At the mTASK level, Pb3STe2 (Immm) (+3% biaxial strain in (010), no Poisson relaxation) (remark: doubtful) shows a conduction-band effective mass of 0.20 mₑ.